Computed values

We ran LDA on a CTi2(100) slab (Pnma, No. 62) (19.8 Å film) (remark: doubtful: it includes the strain energy of another functional's geometry) and found that its surface energy σ is 3.12 J/m².

We ran EAM (force field) on AlNi7 (I4/mmm, No. 139) (remark: without LO-TO splitting) and found that its highest-frequency Γ mode without LO–TO splitting is 362 cm⁻¹.